We ran HSE06 on hexagonal CoNi5 intermetallic (#187) and found that its density of states within about 0.2 eV of the Fermi level is 0.423 states/eV per atom, its spin polarisation near the Fermi level is -50.02 % and its largest spin moment on one atom is 2.153 μB. We ran LDA on orthorhombic ordered W1.5Mo0.5Ru (#65) and found that its density of states within about 0.2 eV of the Fermi level is 0.817 states/eV per atom. Experimentally, unstrained Ag (Fm-3m) has a plasma energy of 9.2 eV (optical constants), a plasma energy of 9.2 eV (Drude fit with constant interband permittivity) and a plasma energy of 9 eV. We ran WC on Ag (+1.6% uniaxial strain along [111], other dimensions held) and found that its density of states within about 0.2 eV of the Fermi level is 0.273 states/eV per atom, its mean Fermi velocity is 13.95 10⁵ m/s, its Drude plasma energy (mean over directions) is 8.990 eV, its Drude plasma energy (in the basal plane) is 9.007 eV, its Drude plasma energy (along c) is 8.958 eV and its resistivity times mean free path, ρλ (mean over directions) is 8.638 10⁻¹⁶ Ω m². When cubic Hf3Sn intermetallic (#223) (on the lattice of Nb3Sn) is calculated with PBEsol, the density of states within about 0.2 eV of the Fermi level is 1.057 states/eV per atom.